First-principles data

[r2SCAN+rVV10//rev-vdW-DF2] Al(N(CH3)2)(CH3)2 adsorbed on Al/Sc-terminated Al3Sc(111) (remark: the same calculation in rev-vdW-DF2 missed its lab check): surface binding energy of the adsorbate, Eb (negative if bound) = -1.77 eV, formation energy taking Al(s), CH4(g), NH3(g) and H2(g) as the reference states = 1.44 eV
[HSE06 ΔSCF on r2SCAN+rVV10 geometries] β-Si3N4(0001) with 6.0 NH2 and 6.0 NH per nm², N atom (in AlClH2N; bonded to 2 H and Al; accepting an H bond from N, donating an H bond to N) of the adsorbed product of the step N-AlMeCl* + NH3 → N-AlCl(NH2)* + CH4 (earlier: AlMe2Cl monomer binds at N-H and loses Me as CH4), coverage 0.67 per nm² (remark: not checked against measurements; the product may have lower forms): EB(N 1s) − EB(N 1s of N bonded to 3 H in gas-phase NH3) = -4.56 eV
[ωB97X-D3(BJ)] gaseous BF, name: boron monofluoride: zero-point energy correction = 0.087 eV, vibrational wavenumber in the harmonic approximation = 1410 cm⁻¹
[RPBE//rev-vdW-DF2] SiF adlayer on Si-terminated C54-TiSi2(111), periodic surface cell of 1.36 square nanometres (remark: not checked against measurements; lies above a mixture of thinner and denser layers in rev-vdW-DF2): average formation energy per adsorbate at a coverage of 7.3 nm⁻², relative to gas-phase HF, SiH4 and H2 = -0.98 eV
[r2SCAN+rVV10] bilayer of α-In2Se3-type Ga2Se3 (fourfold side down) on α-In2Se3-type Ga2Se3 (fourfold side up) sliding from AcBbA BcCaB to AcBbA CaAbC stacking, atomic planes listed from the bottom, A/B/C for anions and a/b/c for cations (remark: not checked against measurements): Frenkel-Kontorova shear soliton energy = 0.692 eV/nm, tensile domain-wall energy per unit length in the FK model = 1.248 eV/nm, tensile DW width (FK model) = 7.79 nm
[r2SCAN] non-crystalline Ga-Zn oxide of metal composition Ga:Zn = 1:1, Zn atom (bonded to 3 O; 3.97 Å from the defect) at an O vacancy (charge +2; the missing O was bonded to 1 Ga and 3 Zn; nearest metals Ga at 2.5 Å, Zn at 2.6 Å, Zn at 2.7 Å, Zn at 2.8 Å and Ga at 3.6 Å) (remark: such values missed their lab check; a learned potential made the glass; includes a lasting rearrangement of the glass): ⁶⁷Zn C_Q = 53.8 MHz, electric-field-gradient (EFG) asymmetry η = 0.38
[B2GP-PLYP-D3(BJ)//ωB97X-D3(BJ)] gas-phase electron-impact dissociative ionization e + AlCl2(PH3) → AlCl2⁺ + PH3 + 2e (remark: not checked against measurements): thermodynamic threshold energy at 0 K = 8.37 eV
[transition-state theory on optB88-vdW//r2SCAN+rVV10] bare TiN(100), RuO4 adsorbed on a full inhibitor layer of butanethiol (bound by BuSH → C4H9S* + ½ H2; 5.6 per nm²), less one molecule per cell,, 1.78 nm² cell (remark: not checked against measurements; its electronic state is in doubt; the adsorbed precursor is ionized, so this holds only at about one per cell; the reference layer relaxed to a lower form; with estimated vibrations): molecular desorption activation energy from the local Arrhenius slope at 250 °C = 0.76 eV, 150 °C rate constant for desorption as the intact molecule, as log10(k/s⁻¹) = 6.3, 250 °C rate constant for desorption as the intact molecule, as log10(k/s⁻¹) = 8.1, 350 °C rate constant for desorption as the intact molecule, as log10(k/s⁻¹) = 9.2
[r2SCAN+rVV10] 4H-type GdScO3, SG P31c, σij = 0 (remark: not checked against measurements; the 4H hexagonal cell's phonons weren't tested): smallest of the lattice parameters a, b and c = 5.566 Å, intermediate unit-cell length = 5.566 Å, largest lattice constant = 9.988 Å, V/f.u. = 66.98 Å3, largest atomic shift from an ideal position = 1.11 Å
[CCSD(T)//ωB97X-D3(BJ)] O⁻ + SeCl⁺ ion-pair channel of gas-phase SeOCl under electron impact (remark: not checked against measurements): thermodynamic threshold energy at 0 K = 11.86 eV
[RPBE//rev-vdW-DF2] surface reaction W(CH3)Cl5(ads) + H(ads) → WCl5(ads) + CH4(ads) on W(110) (remark: the path may rise further; the barrier may be far too high, as the path may not begin at the reactant's lowest pose; only an estimate, as no saddle converged; the top lies below the separated reactants or products): activation energy Ea (reference: reactants adsorbed separately) = -0.07 eV
[HSE06] 3R-MoS2 (space group R3m), Mg on Mo's site: max. stable charge state q = 0.00 e
[rev-vdW-DF2] trimethylaluminum (TMA) adsorbed on clean TaC(100), intact molecule, surface coverage 0.78 nm^-2 (remark: the same calculation in r2SCAN+rVV10 missed its lab check): adsorption energy relative to half a TMA dimer in the gas phase = -1.46 eV
[RPBE//rev-vdW-DF2] reaction AlH(acac)* → Al(acac)* + H* on Ni(111), acac: acetylacetonate (remark: this method puts whole depositions too far uphill): reaction energy relative to isolated adsorbed species, without coadsorbate interactions = -0.20 eV
[r2SCAN] HfO2 in the polar orthorhombic Pca2_1 phase, (111) film, -3% biaxial strain, single domain, axis 1 = long axis, axis 3 ∥ P (fluorite reference) (remark: not checked against measurements): effective piezoelectric coefficient d33,f of a clamped film along the film normal = -3.32 pm/V
[PBEsol] cation-anion co-doped m-ZrO2 (P21/c), Gd on 12.5% of cation sites, F on 6.25% of anion sites, fully relaxed, single Zr28Gd4O60F4 SQS (remark: not checked against measurements): mean high-frequency relative permittivity = 5.04
[rev-vdW-DF2] bare (0001) surface of α-Al2O3, ordered monolayer of the alcohol C10H5F17O (R-OH → RO* + H*, R = 1H,1H,2H,2H-perfluorodecyl, H* on a surface anion), 2.56 molecules/nm², 1 per cell (remark: this kind of calculation missed its lab check): coating thickness t (highest atom of the surface before coating to highest atom of the monolayer, H ignored) = 10.1 Å
[r2SCAN+rVV10] amorphous SiO2 with 4.1 OH per nm², MoCl5 adsorbed on a full inhibitor layer of ethanol (bound by EtOH + OH* → C2H5O* + H2O; 3.4 per nm²), 1.45 nm² cell (remark: one patch of a glass that a learned potential made; the slab has a lower form): shortest Cl–H distance between the molecule and an inhibitor (Cl in the molecule, H in the inhibitor) = 2.81 Å, height of the precursor Mo atom above the topmost heavy atom of the undisturbed layer = 0.0 Å, net Bader charge on the adsorbed molecule = 0.00 e
[HSE06//r2SCAN+rVV10] amorphous InGaZnO4 with 6.0 HCl nm⁻² adsorbed on the clean surface, removal of one surface atom as ZnCl2(g), in-plane supercell area: 1.16 nm2 (remark: not checked against measurements; a rebuilt layer, which a real surface needn't reach; an upper bound; one patch of a glass that a learned potential made): removal energy of the most easily removed site found, with surface species providing any ligands = 1.32 eV
[ωB97X-D3(BJ)] gaseous AlEtCl2⁺, doublet, cation of: dichloro(ethyl)aluminium: zero-point energy correction = 1.790 eV
[PBE0-D3(BJ)] gas-phase reaction Ga(OMe)3 → GaH(OMe)2 + HCHO (remark: not checked against measurements): ΔH_rxn at 298 K = 126.2 kJ/mol, entropy change of the reaction at 298 K and 1 bar = 150 J/(mol K)
[ωB97M-V//ωB97X-D3(BJ)] gaseous B(CH2SiMe3)Cl2, name: dichloro(trimethylsilylmethyl)borane (remark: the ion is at best metastable): B 2p character of the excess-electron orbital in the relaxed anion = 53 %, Cl 3p character of the excess-electron orbital in the relaxed anion = 16 %, B 2s character of the excess-electron orbital in the relaxed anion = 12 %, proportion of the added electron's orbital lying outside the occupied shells of the free atoms at the optimized anion geometry = 9 %, rms radius of the added electron's orbital at the anion equilibrium geometry = 2.0 Å
[transition-state theory on ωB97M-V//PBE0-D3(BJ)] gas-phase reaction Ti(NEt2)4 → Ti(NHEt)(NEt2)3 + C2H4 (remark: not checked against measurements): log10 of the high-pressure-limit rate constant in s⁻¹ at 200 °C = -16.3, log10 of the high-pressure-limit rate constant in s⁻¹ at 300 °C = -11.1, log10 of the high-pressure-limit rate constant in s⁻¹ at 400 °C = -7.5
[PBEsol ΔSCF on HSE06 geometries] slab of Al0.25Ga0.75N with Si3N4-covered polar faces, N atom (bonded to 1 N at 1.61 Å and 2 Si at 1.69 to 1.78 Å; 0.0 Å from the defect's centre; 3.5 Å into the amorphous Si3N4 from the interface at the metal face (0001) of Al0.25Ga0.75N) at an N dangling bond (backed by two Si) (charge +1; 3.5 Å into the amorphous Si3N4 from the interface at the metal face (0001) of Al0.25Ga0.75N) in a stack (remark: atoms' shifts narrowly missed their lab check; one small model of the interface; includes this model's interface dipole): shift in the nitrogen 1s core-electron binding energy from its mean inside the pristine Al0.25Ga0.75N = 1.33 eV, N 1s initial-state shift with respect to the average binding energy in the interior of the Al0.25Ga0.75N without the defect = 1.14 eV, N 1s core-level shift due to final-state screening, measured from the interior average of the Al0.25Ga0.75N with the defect absent = 0.19 eV
[binary-encounter-Bethe (BEB) theory on Hartree-Fock orbitals with an ωB97M-V threshold] gaseous TiF4(thf), name: tetrafluoro(tetrahydrofuran)titanium (remark: not checked against measurements; Hartree-Fock's electronic state may differ from DFT's): electron-impact ionisation rate coefficient for Maxwellian electrons at kT = 2 eV = 8.3e-17 m³/s, electron-impact ionisation rate coefficient for Maxwellian electrons at kT = 3 eV = 1.1e-15 m³/s, electron-impact ionisation rate coefficient for Maxwellian electrons at kT = 5 eV = 1e-14 m³/s, electron-impact ionisation rate coefficient for Maxwellian electrons at kT = 10 eV = 7.6e-14 m³/s
[LDA] monoclinic (P21/c) HfO2 with Be on 3.12% of the cation sites and compensating vacancies on 1.56% of the O sites, clamped to the polar phase's (111) plane at 0% biaxial strain, in its own lowest orientation, one quasi-random Hf31BeO63 cell (remark: not checked against measurements; the monoclinic phase is strongly distorted): min(apc, bpc, cpc) = 5.012 Å, intermediate pseudo-cubic cell parameter = 5.107 Å, longest edge of the pseudocubic cell = 5.318 Å
[r2SCAN+rVV10] HfO2 in the orthorhombic Pbcn structure with 6.25% Y and 6.25% Ta substitution on the cation sublattice, fully relaxed, single Hf28Y2Ta2O64 SQS: average QTAIM atomic charge of Y = 2.26 e, average QTAIM atomic charge of Hf = 2.74 e, average QTAIM atomic charge of Ta = 3.05 e, average QTAIM atomic charge of O = -1.36 e
[ωB97M-V/SMD//B3LYP-D4 with no outer waters] aqueous conversion of [WO2(C2O4)(OH)2]²⁻ (distorted octahedral, singlet, ligand bound by 2 carboxyl O) to [WO3(C2O4)]²⁻ (trigonal bipyramidal, singlet, ligand bound by 2 carboxyl O), balanced by liquid water; ligand, in any protonation state: oxalate (remark: not checked against measurements): standard Gibbs free energy change at 25 °C = 14.8 kJ/mol
[one-shot HSE06 on r2SCAN+rVV10 orbitals and geometries] a free-standing (001) film of 6 cation layers cut from non-polar orthorhombic (Pbcn) Hf0.5Zr0.5O2, indexed on a 5.0 × 5.7 × 5.2 Å cell, Hf and Zr in alternate planes, with 2 H2O taken up on each face per 28 Å² cell (remark: not checked against measurements; sensitive to the arrangement of H; the k-mesh can miss a band edge): Eea relative to the bulk conduction-band edge (mean of both sides) = 1.46 eV
[ωB97M-V/SMD//B3LYP-D4] the third transition state in the aqueous oxidation of the Ge-Si bond of Ge(GeH3)(SiH3)(OH)-SiH3 (a cluster model of SiGe) by peracetic acid, 3 further explicit waters, etchant at 1 mol/L, multistep oxidation; at this point: Ge-O forms, Ge-Si breaks and O-O breaks: Wiberg bond order between the central Ge and the leaving Si = 0.72, IAO atomic charge at the Ge centre = 0.23 e, IAO partial charge of the leaving silicon atom = 0.71 e, WBI(Ge–O, forming) = 0.14
[ωB97X-D3(BJ)] gaseous HfCl3(OtBu), name: (tert-butoxo)trichlorohafnium: distance between the central Hf atom and a coordinating Cl atom = 2.342 Å, hafnium–oxygen distance = 1.866 Å, minimum bond angle θ(Cl–Hf–Cl) = 110 deg, widest angle at hafnium between two Hf–Cl bonds = 111 deg, minimum bond angle θ(Cl–Hf–O) = 108 deg, maximum Cl–Hf–O valence angle = 109 deg
[ωB97M-V/SMD//B3LYP-D4 with no outer waters] aqueous half-reaction [MoOF4(H2O)]⁻ + H⁺ + e⁻ ⇌ [MoF4(OH)(H2O)]⁻ (remark: this method missed its lab check; the method's mean absolute error on like measurements is 0.49 V): standard reduction potential vs. SHE = -0.34 V